DFT results

FeCoNiB3 (space group Cm, monoclinic)
functional: BEEF-vdW
average DOS within approximately ±0.4 eV of the Fermi level: 0.473 states/eV per atom
spin polarization near EF: -5.08 %
max. atomic spin moment ms: 1.094 Bohr magnetons

ordered LaP0.8Sb0.2 (space group C2/m, monoclinic)
functional: r²SCAN
smallest interatomic separation: 2.998 Å

YSc2Pd4In (space group R-3m, rhombohedral), (10-10) surface, 4.0 Å slab
functional: MS-PBEl
remark: doubtful: it includes the strain energy of another functional's geometry
surface energy per unit area: 1.29 J/m2

Ti2SbTe2 (space group R-3m, rhombohedral), two-dimensional structure, 1-layer
functional: r2SCAN+SOC
work function: 4.78 eV

orthorhombic InS (space group Pnnm), Mg substituting for In, 1 in 16
functional: r²SCAN
remark: doubtful: it relaxed to a cell whose proportions differ from the given one's by over 8%
substitution energy E_sub: 0.06 eV

stannous bromide (space group P-3m1, trigonal), two-dimensional structure, 2-layer slab
functional: rev-vdW-DF2
ionization potential: 6.60 eV

TiPtNiZn (space group I-4m2, tetragonal), neutral antisite Ti on the Zn sublattice (Ti_Zn), relative to the pure elements, supercell of 32 atoms
functional: r²SCAN
E_form: 0.47 eV

La2Pd2O5 (space group P4_2/m, tetragonal)
functional: PBEsol
calculated bandgap: 1.22 eV